DFT results

Sc3TiN4 (scandium titanium nitride) (space group Pm-3m, #221) (biaxially strained by +1.5% in the (110) plane) was studied in DFT (PBE), where its density ρ equals 4.418 g/cc, its ⟨dNN⟩ equals 2.231 angstrom, its shortest Sc–X distance (X in the first shell) equals 2.231 angstrom, its longest Sc bond length in the first coordination shell equals 2.255 angstrom and its (110) out-of-plane strain equals -0.672 %.

Within DFT (PBEsol), Sn2CGe (space group R3m, #160) is found to have a density ρ of 6.130 g/cc, a ⟨dNN⟩ of 2.340 angstrom, a unit cell dimension a of 3.918 angstrom, a lattice constant c of 39.38 angstrom and a Sn-site bond distance averaged over the first neighbor shell of 2.386 angstrom.

CaCu5 intermetallic (space group P6/mmm, #191) was studied in DFT (PBEsol), where its density ρ equals 6.812 g/cc, its ⟨dNN⟩ equals 2.543 angstrom, its unit cell dimension a equals 5.010 angstrom, its lattice constant c equals 4.012 angstrom and its Cu-site bond distance averaged over the first neighbor shell equals 2.484 angstrom. Experiment gives CaCu5 (P6/mmm) a = 5.1, c = 4.1 Å (CaCu5 type).

Ag3Al (space group Fm-3m) was studied in DFT-LDA, where its density ρ equals 9.231 g/cc, its ⟨dNN⟩ equals 2.736 angstrom, its unit cell dimension a equals 6.319 angstrom and its average of the 8 shortest interatomic distances from the Ag site equals 2.736 angstrom. When Ag3Al (Mn type (cP20), P4332) is measured, the density is 8.7 g/cm³.